PbSrHfS4 (Cmmm)
functional: HISS
remark: doubtful
electron effective mass: 0.27 m_0

ordered In0.5Al0.5Se (#9)
functional: HISS
electron effective mass: 0.25 m_0

ordered Mg0.5Cd0.5Se0.75Te0.25 (#160)
functional: BEEF-vdW
electron effective mass: 0.13 m_0

MgBe3Po4 (P-43m)
functional: r2SCAN
electron effective mass: 0.11 m_0

NaAgGaAlO4 (I-4)
functional: HSE06
electron effective mass: 0.37 m_0

YGaSc4Al4N10 (C2)
functional: r2SCAN
electron effective mass: 0.47 m_0

Br1 Cl1 Zr1 (#160), isolated sheet, layer count 2
functional: LDA
electron effective mass: 0.79 m_0

Mg4N2HF (Imma)
functional: mBJ
electron effective mass: 0.81 m_0

ordered Cd0.8Zn0.2S0.2Te0.8 (#44)
functional: vdW-DF
electron effective mass: 0.08 m_0

O3 Sr1 (#41)
functional: mBEEF
electron effective mass: 1.23 m_0

Ba1 O6 Pb1 Zr2 (#225)
functional: PBEsol
electron effective mass: 0.37 m_0

Cd2 S1 Se3 Te2 Zn4 (#8)
functional: r2SCAN
electron effective mass: 0.12 m_0